- AlC2Zr3 MAX phase: r2SCAN share of sunlight that a flat surface absorbs 50 %, plasmonic quality −ε1/ε2 at 633 nm 0.00, reflectance at 633 nm 45 %, contrast of the reflectance between polarisations at 633 nm 12 points, ratio of the second-greatest to the greatest of the three principal plasma energies 1
- In2PtY (space group Cmcm, no. 63): r2SCAN share of sunlight that a flat surface absorbs 44 %, plasmonic quality −ε1/ε2 at 633 nm 0.08, reflectance at 633 nm 57 %, transmittance of daylight through a film 10 nm thick 24 %
- LuMgPd2 (space group P4/mmm): r2SCAN share of sunlight that a flat surface absorbs 29 %, plasmonic quality −ε1/ε2 at 633 nm 1.34, reflectance at 633 nm 73 %, transmittance of daylight through a film 10 nm thick 45 %, contrast of the reflectance between polarisations at 633 nm 8 points, mean ε2 of the transitions between bands from 800 to 2500 nm 23.0
- CaSn (space group P4/mmm, no. 123): r2SCAN share of sunlight that a flat surface absorbs 37 %, plasmonic quality −ε1/ε2 at 250 nm 0.39, reflectance at 250 nm 47 %, transmittance of daylight through a film 10 nm thick 51 %
- InLi2Mg2 (space group R-3m, no. 166): r2SCAN share of sunlight that a flat surface absorbs 35 %, plasmonic quality −ε1/ε2 at 300 nm 2.44, reflectance at 300 nm 78 %, transmittance of daylight through a film 10 nm thick 11 %, contrast of the reflectance between polarisations at 300 nm 9 points, ratio of the second-greatest to the greatest of the three principal plasma energies 1
- Au5Rb (space group P6/mmm, no. 191): r2SCAN share of sunlight that a flat surface absorbs 42 %, plasmonic quality −ε1/ε2 at 555 nm 0.00, reflectance at 555 nm 47 %, transmittance of daylight through a film 10 nm thick 36 %, contrast of the reflectance between polarisations at 555 nm 46 points
- Mg2Pd (space group Pnma, no. 62): r2SCAN share of sunlight that a flat surface absorbs 22 %, plasmonic quality −ε1/ε2 at 633 nm 1.81, reflectance at 633 nm 81 %, transmittance of daylight through a film 10 nm thick 39 %
- Mg2RhSb (space group Fm-3m, no. 225): r2SCAN share of sunlight that a flat surface absorbs 30 %, plasmonic quality −ε1/ε2 at 800 nm 0.72, reflectance at 800 nm 74 %, transmittance of daylight through a film 10 nm thick 32 %
- In2LiMg (space group P4/mmm, no. 123): r2SCAN share of sunlight that a flat surface absorbs 19 %, plasmonic quality −ε1/ε2 at 250 nm 3.47, reflectance at 250 nm 82 %, transmittance of daylight through a film 10 nm thick 29 %, contrast of the reflectance between polarisations at 250 nm 8 points, ratio of the second-greatest to the greatest of the three principal plasma energies 1
- Hf3ZrP4 (space group P3m1): r2SCAN share of sunlight that a flat surface absorbs 44 %, plasmonic quality −ε1/ε2 at 633 nm 0.10, reflectance at 633 nm 54 %, contrast of the reflectance between polarisations at 633 nm 16 points, ratio of the second-greatest to the greatest of the three principal plasma energies 1
- Al2CaZn2 (space group I4/mmm, no. 139): r2SCAN share of sunlight that a flat surface absorbs 37 %, plasmonic quality −ε1/ε2 at 555 nm 0.00, reflectance at 555 nm 56 %, transmittance of daylight through a film 10 nm thick 18 %, contrast of the reflectance between polarisations at 555 nm 6 points, ratio of the second-greatest to the greatest of the three principal plasma energies 1
- Nb4PdTc3 (space group Im-3m, no. 229): r²SCAN+rVV10 share of sunlight that a flat surface absorbs 38 %, plasmonic quality −ε1/ε2 at 633 nm 0.00, reflectance at 633 nm 59 %, transmittance of daylight through a film 10 nm thick 10 %, contrast of the reflectance between polarisations at 633 nm 0 points, mean ε2 of the transitions between bands from 800 to 2500 nm 38.2
- RuTh3 (space group C2/m, no. 12): r2SCAN share of sunlight that a flat surface absorbs 29 %, plasmonic quality −ε1/ε2 at 633 nm 0.55, reflectance at 633 nm 70 %, transmittance of daylight through a film 10 nm thick 17 %, contrast of the reflectance between polarisations at 633 nm 6 points, ratio of the second-greatest to the greatest of the three principal plasma energies 0.76
- BaCd4Mg2 (space group I4/mmm, no. 139): r²SCAN+rVV10 share of sunlight that a flat surface absorbs 29 %, plasmonic quality −ε1/ε2 at 800 nm 0.40
- CoPSc (space group Pnma, no. 62): r2SCAN share of sunlight that a flat surface absorbs 50 %, plasmonic quality −ε1/ε2 at 633 nm 0.00, reflectance at 633 nm 51 %, transmittance of daylight through a film 10 nm thick 21 %, contrast of the reflectance between polarisations at 633 nm 4 points, ratio of the second-greatest to the greatest of the three principal plasma energies 0.94
- In6PdPt2 (space group P-3m1, no. 164): r2SCAN share of sunlight that a flat surface absorbs 24 %, plasmonic quality −ε1/ε2 at 633 nm 1.82, reflectance at 633 nm 77 %, transmittance of daylight through a film 10 nm thick 48 %, contrast of the reflectance between polarisations at 633 nm 0 points, ratio of the second-greatest to the greatest of the three principal plasma energies 1